DFT results

RbScTe₂ [R3̄m] by r²SCAN → conduction-band effective mass 0.67 mₑ
Ti₅WRu₄ [P4/mmm], (101) facet, 9.0 Å film by r²SCAN → average nearest-neighbor distance 2.548 Å, height difference between the highest and lowest nuclei in the film 8.197 Å, shortest interatomic distance d_min 2.441 Å
Si7C [I-42m], neutral Si vacancy (site 1 of 3), 32-atom cell by HSE06 → theoretical largest gap near E_F 0.558 eV, theoretical E_gap (HOMO-LUMO) 0.000 eV
GeRhTe₃ [R3̄], free-standing 2D crystal, 2 layers by r²SCAN → EA 4.38 eV
VSn₂PtS₇Te [Cm] by r²SCAN → magnetic moment 0.13 Bohr magnetons per atom
CdSn₂S₃ [Imm2], neutral vacant S site (4-fold site), 30-atom cell, from the pure elements by HSE06 (remark: doubtful: it includes the strain energy of another functional's geometry) → E_form 2.13 eV
HfMoSn2Se8 [C2/m] by HSE06 (remark: not the ground state) → magnetic moment 0.16 Bohr magnetons per atom
Ti₈C₅ [R3̄m], Sn atom occupying a Ti lattice site (3-fold site), 1 in 16 by SOGGA (remark: doubtful: it includes the strain energy of another functional's geometry) → ΔE_sub 1.92 eV
Ta₆GaSb [Pm3̄], Sc atom occupying a Ta lattice site, 1 in 24 by HSE06 → electronic density of states near the Fermi level (within about 0.4 eV) 0.741 states/eV per atom
Sr₂MgIr₄Ge₃ [P4̄m2] by HSE06 → electronic density of states near the Fermi level (within about 0.4 eV) 0.294 states/eV per atom
AuIn₃SnSb [Pmm2], Bi atom occupying a Sn lattice site, 1 in 4 by r²SCAN (remark: doubtful) → a 4.625 Å
LiCaAs [Pnma], (001) facet, 11.8 Å film by HISS → ionisation energy 3.03 eV
Sc4ZnPt7 [Imm2], middle pair by rev-vdW-DF2 (remark: doubtful: it includes the strain energy of another functional's geometry) → pair interaction energy (negative = attractive) 0.494 eV
BaGa2Ge2 [Cmcm], neutral Ba vacancy, 30-atom cell by PBEsol → electronic density of states near the Fermi level (within about 0.4 eV) 0.247 states/eV per atom
Rb₂ZnAsH [P2₁/m] by HSE12s → conduction-band effective mass 0.39 mₑ
La₂AsSe [P4/mmm], P atom occupying a Se lattice site, 1 in 8 by r²SCAN → electronic density of states near the Fermi level (within about 0.4 eV) 0.356 states/eV per atom
NaCl-type SnAs, (110) facet, 16.2 Å film by r²SCAN → average nearest-neighbor distance 2.767 Å, height difference between the highest and lowest nuclei in the film 14.53 Å, shortest interatomic distance d_min 2.730 Å
WPt₂Ni₂ [C2/m] by BEEF-vdW (remark: doubtful: it includes the strain energy of another functional's geometry) → ΔE_f -0.18 eV/atom
AgSn₅ [Fmmm] by HSE06 → electronic density of states near the Fermi level (within about 0.4 eV) 0.401 states/eV per atom
HfO₂ [C2/m], (110) facet, 8.9 Å film by HSE06 → ionisation energy 8.19 eV
In₂Ga₃P₅ [I4̄m2], (100) facet, 7.9 Å film by HSE06 → theoretical min. direct gap 2.120 eV; vs measured: Ga0.6In0.4P (alloy, F-43m): band gap 1.85 eV (approximate, 30-35 nm film made by In ion implantation into GaP(111) and annealing)
Pt₂B [Pnnm], (010) facet, 5.6 Å film by r²SCAN → average nearest-neighbor distance 2.109 Å, height difference between the highest and lowest nuclei in the film 4.428 Å, shortest interatomic distance d_min 2.082 Å
Mo2GaC MAX phase [P63/mmc], Ta substituting for Mo, 1 in 16 by HSE06 → electronic density of states near the Fermi level (within about 0.4 eV) 0.439 states/eV per atom
TaMo₄ [I4/mmm], neutral antisite Mo on the Ta sublattice, 25-atom cell, Ta-rich by PBEsol → E_form 0.72 eV